A fluorine-on-nitrogen substitution in CuBC4N4 [#215] (1-in-16 replacement) was studied in PBEsol, where its theoretical widest gap in the density of states around E_F equals 1.329 eV and its theoretical HOMO-LUMO gap equals 1.157 eV.